Simulation summary

| formula | case | functional | remark | result |
|---|---|---|---|---|
| clean (010)-oriented NiSi surface (Pnma convention, b shorter than a and c) | surface Ni atom (bonded to H and 4 Si, and to Si of the adsorbate; 0.2 Å above the adsorbate-free surface's top heavy atom) beside intact adsorbed SiH2(NMe2)2, adsorption density 0.89 nm⁻² | r²SCAN+rVV10 | the thin slab distorts; the surface is metastable, as it has a lower form | bonded Ni–H distance 1.60 Å; shortest Ni–Si bond length 2.24 Å; maximum bond distance r_max(Ni–Si) 2.39 Å; length of the Ni-Si bond to the adsorbed species 2.22 Å |
| bare NiAl(110) | surface Ni atom (bonded to H, 6 Al and 4 Ni, and to Si of the adsorbate; level with the adsorbate-free surface's top heavy atom; one of 2 alike) beside intact adsorbed SiH2(NMe2)2, coverage 1.08 per nm² | r²SCAN+rVV10 | - | bonded Ni–H distance 1.55 Å; shortest Ni–Al bond length 2.50 Å; maximum bond distance r_max(Ni–Al) 2.62 Å; length of the shortest nickel–nickel bond 2.85 Å; maximum bond distance r_max(Ni–Ni) 2.90 Å; length of the Ni-Si bond to the adsorbed species 2.27 Å |